{"compound": "Ti2CoVSi2", "space_group": "R3m", "method": "SevenNet-0 (machine-learned potential)", "remark": "without LO-TO splitting", "top zone-centre optical mode [1/cm]": 367}
{"compound": "tetragonal Ir5Pt", "space_group": "P4/mmm, tetragonal", "method": "MACE-MPA-0 (machine-learned potential)", "remark": "without LO-TO splitting", "top zone-centre optical mode [1/cm]": 173}
{"compound": "Ta2TiNb3C6", "space_group": "P3m1", "method": "PET-MAD-S 1.6 (machine-learned potential)", "second-order elastic constant C44 [GPa]": 71.10, "Poisson's ratio (Voigt–Reuss–Hill average)": 0.346, "longitudinal sound velocity v_l (polycrystalline) [km/s]": 6.294, "speed of sound (shear waves, polycrystal) [km/s]": 3.051, "Debye temperature (elastic) [K]": 424.4}
{"compound": "orthorhombic La3Ni2Ge2", "space_group": "Immm, orthorhombic", "method": "r2SCAN", "cell length a [Å]": 4.318, "unit cell dimension b [Å]": 4.356, "cell length c [Å]": 17.64, "crystallographic density D_x [g/cm^3]": 6.798, "mean nearest-neighbour distance [Å]": 2.679}
{"compound": "Cd2WMoN4", "space_group": "P-6m2", "system": "on the lattice of Zn2WMoN4", "method": "SCAN+rVV10", "calculated E_g (direct) [eV]": 1.639}
{"compound": "monoclinic In6AlAs2Bi5", "space_group": "Cm, monoclinic", "method": "PBEsol", "formation energy per atom [eV atom⁻¹]": -0.01}
{"compound": "hexagonal Sr2Au2PAs", "space_group": "P-6m2, hexagonal", "system": "+2.4% uniaxial strain along [11-20], other dimensions held", "method": "WC", "strain energy [meV per atom]": 6.180, "longitudinal stress in uniaxial tension (+) or compression (−) [GPa]": 3.517}
{"compound": "trigonal WSSe", "space_group": "P3m1, trigonal", "system": "P3m1 order with 33% unlike pairs", "method": "RPA@r2SCAN", "formation energy per atom [eV atom⁻¹]": -0.79}
{"compound": "tetragonal CuAuSn", "space_group": "I4/mmm, tetragonal", "system": "+3% biaxial strain in the (001) plane", "method": "HSE06", "calculated VBM–CBM gap [eV]": 0.00}
{"compound": "tetragonal AlO", "space_group": "P4_12_12, tetragonal", "method": "HSE06", "calculated VBM–CBM gap [eV]": 4.12}
{"compound": "tetragonal Sr2CdO3", "space_group": "I4/mmm, tetragonal", "method": "SevenNet-l3i5 (machine-learned potential)", "arithmetic mean of the Voigt and Reuss shear moduli [GPa]": 50.20, "isotropic Young's modulus in the Voigt–Reuss–Hill (VRH) scheme [GPa]": 125.8, "second-order elastic constant C11 [GPa]": 143.7, "second-order elastic constant C12 [GPa]": 53.42, "second-order elastic constant C13 [GPa]": 51.34, "second-order elastic constant C33 [GPa]": 167.6}
{"compound": "hexagonal LaNiAl", "space_group": "P-62m, hexagonal", "system": "+1.6% biaxial strain in the (0001) plane", "method": "PBEsol", "N(E) within ~0.2 eV of E_F [states/eV per atom]": 0.749, "strain energy [meV per atom]": 2.313, "mean in-plane stress σ_∥ (positive = tensile) [GPa]": 1.090}